With rMS-RPBEl, we obtain for the (010) facet of monoclinic Y2Cu2Ga (space group C2/c, No. 15) (film thickness 10.8 Å) a density of states within about 0.2 eV of the Fermi level of 0.779 states/eV per atom.
Calculations on a Co_Fe center in tetragonal FeIr7 (space group I4/mmm, No. 139) (sublattice concentration 1/4) with TM yield a density of states within about 0.4 eV of the Fermi level of 0.933 states/eV per atom, a spin polarisation near the Fermi level of 1.61 %, a net spin moment of the cell of 1.366 μB and a largest spin moment on one atom of 2.909 μB.
With DFT-PBEsol, we obtain for orthorhombic Ga2AlAs2P (space group F222, No. 22) a mean distance from P to its 6 nearest neighbours of 2.623 Å.
Calculations on a Sn_In center (site 1 of 3) in tetragonal Y2PdIn8 (space group P4/mmm, No. 123) (sublattice concentration 1/24) with DFT-HSE06 yield a substitution energy of 0.02 eV.
Calculations on the (110) facet of monoclinic Pb3Sn3SeTe5 (space group P2/m, No. 10) (film thickness 7.7 Å) with MS2 yield a calculated band gap of 0.71 eV.
Calculations on a Pt_Co center (site 3 of 4) in monoclinic Ta2Nb2RuCo7 (space group C2/m, No. 12) (sublattice concentration 1/21) with DFT-PBEsol yield a substitution energy of -0.35 eV.
With SevenNet-0 (machine-learned potential), we obtain for a neutral Ru vacancy in Mo2CrRuN4 (space group P3m1) (32-atom cell, from the pure elements) a formation energy of -1.80 eV.
With DFT-r2SCAN, we obtain for a Co_Pd center in cubic SrPd4In (space group F-43m, No. 216) (sublattice concentration 1/16) a lattice constant a of 7.667 Å, a mean distance from the doped site to its 6 nearest neighbours of 2.585 Å and a change in volume per atom of -0.276 %.